* SnZnO2 (P4mm), at a pressure of 4 GPa: HSE06@PBE computed energy band gap 1.50 eV
* In2NP (P3m1), +0.8% [1-100] uniaxial strain: PBE+D3 computed energy band gap 0.00 eV
* FeNi2Te4 (Fd-3m): r2SCAN meta-GGA computed energy band gap 0.00 eV
* GaB2P3 (P3m1): HSE06@PBE computed energy band gap 0.79 eV
* Cs2NaFeF6 (Fm-3m): optB88-vdW computed energy band gap 1.59 eV
* w-boron nitride, -1.5% [0001] uniaxial strain: GW (G0W0@PBE) computed energy band gap 6.77 eV; vs measured: unstrained BN (hexagonal, P63/mmc): band gap = 6.0 eV
* Rb2Au2Ti2PN3 (Fmm2): DFT-LDA computed energy band gap 0.80 eV
* Ca2TiSnO6 (P4/mmm): r2SCAN meta-GGA computed energy band gap 3.40 eV